Calculated properties

At the PBE level, the point defect Hf_Ti× (site 1 of 2) in Ti₃HfSi₈ (space group C222) (supercell size: 24 atoms, reference: pure elements) (remark: doubtful: it includes the strain energy of another functional's geometry) shows a defect formation enthalpy ΔHf of 0.64 eV.
At the LDA level, La substituting for Sr in Sr2TiRuO6 (space group P4/mmm) (1 in 8) shows an a-axis lattice constant of 5.484 Å, a lattice parameter c of 3.814 Å, an avg. dopant–NN distance (12 neighbors) of 2.683 Å and an atomic volume change ΔΩ/Ω0 of 0.267 %.
At the PBE level, Sr2HfTiO6 (space group I4/m) shows an a-axis lattice constant of 5.670 Å and a lattice parameter c of 8.121 Å.
According to LAK, the point defect P_As in tetragonal Fe₂BaAs₂ (25% P doping) (remark: doubtful) has a density of electronic states g(E) within roughly 0.4 eV on either side of the Fermi level of 0.641 states/eV per atom.
At the PBE+D3(BJ) level, Re substituting for Mo in WMoS4 (space group Pmma) (1 in 4) shows an a-axis lattice constant of 12.09 Å, a b-axis lattice constant of 3.144 Å, a lattice parameter c of 5.457 Å, an avg. dopant–NN distance (6 neighbors) of 2.399 Å and an atomic volume change ΔΩ/Ω0 of -0.413 %.
According to PBEsol, the point defect Sbᵢ× in half-Heusler NiScSb (supercell size: 24 atoms, reference: pure elements) has a defect formation enthalpy ΔHf of 5.24 eV.
According to LDA, the point defect Br_Te (next to 3 Au and 1 In) in InAuTe₂ (space group R3m) (sublattice concentration 1/14) has a density of electronic states g(E) within roughly 0.4 eV on either side of the Fermi level of 0.229 states/eV per atom.
According to PET-OMAD-S (machine-learned potential), a two-dimensional (2D) nanosheet of MoSnS₂Se₂ (space group Pm) (thickness 1 layer) (remark: doubtful: it includes the strain energy of another functional's geometry) has an E_f of -0.31 eV/atom.
At the MACE-MPA-0 (machine-learned potential) level, the point defect V_O× (next to 2 Ru and 1 Ti) in RuTiO₄ (space group P4̄2₁m) (supercell size: 24 atoms, reference: pure elements) shows a defect formation enthalpy ΔHf of 3.50 eV.
At the rev-vdW-DF2 level, the point defect Sb_Te (next to 6 Ge) in Sc₂Ge₂Te₅ (space group P3̄m1) (sublattice concentration 1/20) shows a substitutional energy of 0.63 eV.
At the LDA level, the Cu2Sb-type AlMnGe (001) surface (11.7 Å slab) shows a magnetic moment per atom of 0.63 Bohr magnetons per atom.
According to PBE, Te substituting for P in InGaPSb (space group P3m1) (under +2% of biaxial strain in the (0001) plane (on the ordered crystal's own axes), 1 in 9) has a density of electronic states g(E) within roughly 0.4 eV on either side of the Fermi level of 0.190 states/eV per atom.
According to LAK, the FeTeS (100) surface (space group Pmn2₁) (5.4 Å slab) (remark: doubtful) has a work function of 4.90 eV.
According to HSE06@PBE, the HfSiC₂ (112̄0) surface (space group P3m1) (6.7 Å slab) has a conduction band minimum below the vacuum level of 2.20 eV.
At the PBEsol level, the point defect V_Si× in Ge₅Si (space group P3̄m1) (36-site supercell) (remark: doubtful) shows a total spin magnetic moment of the cell of 0.399 μB and a highest spin magnetic moment among all atomic sites of 0.029 μB.
At the PBEsol level, tetragonal rutile VO₂ shows an a-axis lattice constant of 4.540 Å and a lattice parameter c of 2.806 Å. Experiment gives it a = 4.53, c = 2.869 Å (rutile, high-temperature tetragonal phase).